Simulation summary

Formula & Symmetry & Case & Method & Result \\
\hline
zirconium nitride Zr$_2$N & #58 & - & HSE12s+SOC & DOS near E$_F$ (about ±0.2 eV) 0.377 states/eV per atom \\
C1 Si3 & #160 & under an applied pressure of 2.5 GPa & DFT (LDA) & DOS near E$_F$ (about ±0.2 eV) 0.225 states/eV per atom; average Fermi velocity 8.389 10⁵ m/s \\
Ag$_2$CuZn intermetallic & #99 & - & DFT (LDA) & DOS near E$_F$ (about ±0.2 eV) 0.257 states/eV per atom; average Fermi velocity 11.86 10⁵ m/s \\
Ti$_2$WAl$_3$ intermetallic & #65 & - & N12 & DOS near E$_F$ (about ±0.2 eV) 0.675 states/eV per atom \\
AgLa$_2$Y intermetallic & #99 & lattice fixed to that of MgLa$_2$Y & rMS-RPBEl & DOS near E$_F$ (about ±0.2 eV) 1.428 states/eV per atom; average Fermi velocity 2.739 10⁵ m/s \\
Mo$_3$Al$_5$ intermetallic & #42 & - & hybrid DFT (HSE06) & DOS near E$_F$ (about ±0.2 eV) 0.507 states/eV per atom \\
titanium carbide Ti$_3$C$_2$ & #160 & - & DFT (r2SCAN) & DOS near E$_F$ (about ±0.2 eV) 0.615 states/eV per atom; Drude ħω_p (rms average over x, y and z) 2.616 eV; in-plane Drude plasma frequency 2.821 eV; Drude plasma energy ħω_p along the c axis 2.148 eV; ρ × λ (directional average) 20.54 10⁻¹⁶ Ω m²; (ρλ)_ab 18.75 10⁻¹⁶ Ω m² \\
Zr$_3$Cu intermetallic & #123 & - & DFT-PBEsol & DOS near E$_F$ (about ±0.2 eV) 0.841 states/eV per atom; Drude ħω_p (rms average over x, y and z) 3.759 eV; in-plane Drude plasma frequency 3.962 eV; Drude plasma energy ħω_p along the c axis 3.316 eV; ρ × λ (directional average) 14.39 10⁻¹⁶ Ω m²; (ρλ)_ab 12.79 10⁻¹⁶ Ω m² \\
Ge2 Pb1 Si1 & #12 & uniaxial strain ∥ [010]: +2% & optPBE-vdW & DOS near E$_F$ (about ±0.2 eV) 0.074 states/eV per atom \\
Nb$_3$TiRh$_2$ intermetallic & #99 & - & r2SCAN+SOC & DOS near E$_F$ (about ±0.2 eV) 0.906 states/eV per atom \\
lanthanum silver oxide La$_4$Ag$_2$O & #139 & - & DFT-PBEsol & DOS near E$_F$ (about ±0.2 eV) 0.827 states/eV per atom; G$_{VRH}$ 19.62 GPa; VRH-averaged elastic modulus E 53.48 GPa; elastic stiffness constant C$_{11}$ 102.6 GPa; elastic stiffness constant C$_{12}$ 37.72 GPa; elastic stiffness constant C$_{13}$ 51.58 GPa \\
titanium tungsten vanadium carbide TiWVC$_3$ & #156 & - & r2SCAN+rVV10 & DOS near E$_F$ (about ±0.2 eV) 0.458 states/eV per atom \\
C1 Ge1 Sn6 & #156 & +1.2% biaxial strain parallel to (0001) & DFT (r2SCAN) & DOS near E$_F$ (about ±0.2 eV) 0.294 states/eV per atom; strain energy 2.447 meV/atom; mean in-plane stress σ$_∥$ (positive = tensile) 1.150 GPa \\
Ge1 Si1 Ti1 & #12 & - & SCAN & DOS near E$_F$ (about ±0.2 eV) 0.482 states/eV per atom \\
vanadium titanium silicide VTiSi & #129 & lattice fixed to that of ZrTiSi & SCAN & DOS near E$_F$ (about ±0.2 eV) 1.121 states/eV per atom \\
IrNiPb$_4$ intermetallic & #123 & - & AM05 & DOS near E$_F$ (about ±0.2 eV) 0.461 states/eV per atom \\
Ge1 In1 S1 & #129 & lattice fixed to that of YGeS & DFT (r2SCAN) & DOS near E$_F$ (about ±0.2 eV) 0.339 states/eV per atom \\
tin platinum selenide SnPt$_2$Se$_6$ & #164 & +1.5% biaxial (0001) strain at constant perpendicular cell length & OFR2 & DOS near E$_F$ (about ±0.2 eV) 0.112 states/eV per atom \\
RbMoTeO6 & P312 & -0.5% uniaxial strain along [0001] & DFT (LDA) & DOS near E$_F$ (about ±0.2 eV) 0.214 states/eV per atom \\
iron lead antimonide Fe$_3$PbSb$_2$ & #187 & - & hybrid DFT (HSE06) & DOS near E$_F$ (about ±0.2 eV) 0.389 states/eV per atom; spin polarization around the Fermi energy -15.54 %; max. atomic spin moment m$_s$ 3.223 μB \\
titanium gallium carbide Ti$_3$GaC & #63 & - & r2SCAN-L & DOS near E$_F$ (about ±0.2 eV) 0.663 states/eV per atom \\
Ge1 Mo6 Si2 & #189 & - & DFT (r2SCAN) & DOS near E$_F$ (about ±0.2 eV) 0.523 states/eV per atom \\
CuGaAl intermetallic & #129 & - & hybrid DFT (HSE06) & DOS near E$_F$ (about ±0.2 eV) 0.260 states/eV per atom \\
scandium nitride Sc$_3$N$_2$ & #166 & - & HISS & DOS near E$_F$ (about ±0.2 eV) 0.484 states/eV per atom \\